At the r2SCAN+rVV10 level, 1T-Gd2CCl2 shows a maximum phonon frequency of 549 cm^-1, a maximum ω_LO(Γ) of 532 cm^-1, a ⟨ω_ph⟩ of 198 cm^-1, a Θ_D from the first moment of the phonon DOS of 379 K, a largest phonon band gap of 13 cm^-1 and a phonon zero-point energy E_ZP of 36.8 meV/atom.
According to r2SCAN meta-GGA, HfZr2Pd4Sb4 in I-42m has a maximum phonon frequency of 219 cm^-1, a ⟨ω_ph⟩ of 144 cm^-1, a Θ_D from the first moment of the phonon DOS of 277 K, a largest phonon band gap of 0 cm^-1, a phonon zero-point energy E_ZP of 26.9 meV/atom and a constant-volume specific heat (Cv, 298 K) of 0.206 J g⁻¹ K⁻¹.
According to r2SCAN meta-GGA, ordered CuIn0.5Ga0.5Se2 in I-42m (remark: may be too low, without LO-TO splitting) has a maximum phonon frequency of 263 cm^-1.
At the r2SCAN+U level, La2AlCrO6 in C2/m shows a maximum phonon frequency of 757 cm^-1, a ⟨ω_ph⟩ of 355 cm^-1, a Θ_D from the first moment of the phonon DOS of 681 K, a largest phonon band gap of 37 cm^-1, a phonon zero-point energy E_ZP of 66.0 meV/atom and a constant-volume specific heat (Cv, 298 K) of 0.423 J g⁻¹ K⁻¹.
At the r2SCAN meta-GGA level, CrMnAs in P4/nmm (remark: may be too low, without LO-TO splitting) shows a maximum phonon frequency of 271 cm^-1.
At the r2SCAN meta-GGA level, GeIrS in P21/c shows a maximum phonon frequency of 371 cm^-1, a ⟨ω_ph⟩ of 228 cm^-1, a Θ_D from the first moment of the phonon DOS of 438 K, a largest phonon band gap of 8 cm^-1, a phonon zero-point energy E_ZP of 42.5 meV/atom and a constant-volume specific heat (Cv, 298 K) of 0.225 J g⁻¹ K⁻¹.
According to r2SCAN+U, NiGa2GeO6 in C2/c has a maximum phonon frequency of 826 cm^-1, a maximum ω_LO(Γ) of 826 cm^-1, a ⟨ω_ph⟩ of 402 cm^-1, a Θ_D from the first moment of the phonon DOS of 771 K, a largest phonon band gap of 32 cm^-1 and a phonon zero-point energy E_ZP of 74.7 meV/atom.
According to r2SCAN+rVV10, chalcopyrite CuGaTe2 in I-42d has a maximum phonon frequency of 220 cm^-1, a maximum ω_LO(Γ) of 219 cm^-1, a ⟨ω_ph⟩ of 134 cm^-1, a Θ_D from the first moment of the phonon DOS of 257 K, a largest phonon band gap of 15 cm^-1 and a phonon zero-point energy E_ZP of 24.9 meV/atom. As measured, it has a Debye temperature of 183 K (chalcopyrite).
At the r2SCAN meta-GGA level, MgAuGa in P-62m shows a maximum phonon frequency of 244 cm^-1, a ⟨ω_ph⟩ of 139 cm^-1, a Θ_D from the first moment of the phonon DOS of 266 K, a largest phonon band gap of 15 cm^-1, a phonon zero-point energy E_ZP of 25.8 meV/atom and a constant-volume specific heat (Cv, 298 K) of 0.246 J g⁻¹ K⁻¹.
According to r2SCAN+U, PdCrSbO6 in P42nm has a maximum phonon frequency of 774 cm^-1, a ⟨ω_ph⟩ of 416 cm^-1, a Θ_D from the first moment of the phonon DOS of 798 K, a largest phonon band gap of 128 cm^-1, a phonon zero-point energy E_ZP of 77.4 meV/atom and a constant-volume specific heat (Cv, 298 K) of 0.423 J g⁻¹ K⁻¹.
At the r2SCAN meta-GGA level, full-Heusler Cu2MnIn shows a maximum phonon frequency of 217 cm^-1, a ⟨ω_ph⟩ of 138 cm^-1, a Θ_D from the first moment of the phonon DOS of 265 K, a largest phonon band gap of 0 cm^-1, a phonon zero-point energy E_ZP of 25.7 meV/atom and a constant-volume specific heat (Cv, 298 K) of 0.322 J g⁻¹ K⁻¹.
According to r2SCAN meta-GGA, Ag2BeSiS4 in I-4 has a maximum phonon frequency of 569 cm^-1, a maximum ω_LO(Γ) of 569 cm^-1, a ⟨ω_ph⟩ of 258 cm^-1, a Θ_D from the first moment of the phonon DOS of 495 K, a largest phonon band gap of 72 cm^-1 and a phonon zero-point energy E_ZP of 48.0 meV/atom.